Neutral C in an interstitial position (Cᵢ) in rhombohedral TaWB₂ (R3̄m) (28-site supercell) was studied in GGA-PBE, where its largest displacement of a host atom equals 0.386 angstrom.

The neutral Cu self-interstitial (Cuᵢ) in tetragonal KCuO (I4/mmm) (36-site supercell) was studied in GGA-PBEsol, where its largest displacement of a host atom equals 0.062 angstrom.

Within GGA-PBE, a neutral N vacancy (V_N) in chalcopyrite-type LiPN₂ (32-site supercell) is found to have a largest displacement of a host atom of 0.112 angstrom.

Within DFT-LDA, the neutral N self-interstitial (Nᵢ) in WC-type niobium mononitride (36-site supercell) is found to have a largest displacement of a host atom of 0.676 angstrom.

The neutral O self-interstitial (Oᵢ) in monoclinic zinc metasilicate (C2/m) (30-site supercell) was studied in GGA-PBEsol, where its largest displacement of a host atom equals 0.474 angstrom.

The neutral C self-interstitial (Cᵢ) in tetragonal NbZrCN (P4/mmm) (32-site supercell) was studied in GGA-PBEsol, where its largest displacement of a host atom equals 0.350 angstrom.

Within GGA-PBE, neutral H in an interstitial position (Hᵢ) in matlockite (PbFCl) (24-site supercell) is found to have a largest displacement of a host atom of 0.490 angstrom.

The neutral Ge self-interstitial (Geᵢ) in triclinic Sn₂Si₄CGe₅ (P1) (24-site supercell) was studied in r2SCAN meta-GGA, where its largest displacement of a host atom equals 0.526 angstrom.